According to PBEsol ΔSCF on r2SCAN+rVV10 geometries, a surface N atom (bonded to 3 Si; 2.0 Å below the adsorbate-free surface's top heavy atom; one of 3 alike) beside intact adsorbed EtOH on pristine β-Si₃N₄(101̄0) (surface concentration Γ = 0.76 nm⁻²) (remark: its lab check passed, but had no case like this; a bond of the surface opens) has a core-level N 1s binding energy (from the vacuum level of the adsorbate-free surface, calibrated to one measured line) of 403.37 eV and a core-level N 1s binding-energy shift (relative to the substrate's own line) of -0.29 eV.

At the PBEsol ΔSCF on r2SCAN+rVV10 geometries level, an N atom (bonded to 2 C and Hf; one of 2 alike) of intact adsorbed Hf(NMe2)4 on bare monoclinic HfO2(001) (coverage 0.95 per nm²) (remark: its lab check passed, but had no case like this; the surface is metastable, as it has a lower form; partly dissociated, with a bond stretched by over 18%; includes a rearrangement of the slab) shows a core-level N 1s binding energy (from the vacuum level of the adsorbate-free surface, calibrated to one measured line) of 402.97 eV.

At the PBEsol ΔSCF on r2SCAN+rVV10 geometries level, an N atom (in a molecule with no bond to the surface; bonded to 2 C and Ta; one of 5 alike) of intact adsorbed Ta(NMe2)5 on α-cristobalite SiO₂(101) slab with single (Q3) silanols at a coverage of 4.9 nm⁻² (surface concentration Γ = 0.61 nm⁻²) (remark: its lab check passed, but had no case like this; at best metastable, as a reacted form is lower) shows a core-level N 1s binding energy (from the vacuum level of the adsorbate-free surface, calibrated to one measured line) of 403.02 eV.

According to PBEsol ΔSCF on r2SCAN+rVV10 geometries, an N atom (in C6H18N3Sn; bonded to 2 C and Sn; one of 3 alike) of the adsorbed product of the step O-H* + Sn(NMe2)4 → O-Sn(NMe2)3* + HNMe2 on dimerized Si(100) (2×1) fully covered by OH/H pairs, one per dimer, with the OH groups in line along one side of the row (surface concentration Γ = 0.85 nm⁻²) (remark: its lab check passed, but had no case like this; the surface is metastable, as it has a lower form; the product may have lower forms) has a core-level N 1s binding energy (from the vacuum level of the adsorbate-free surface, calibrated to one measured line) of 403.37 eV.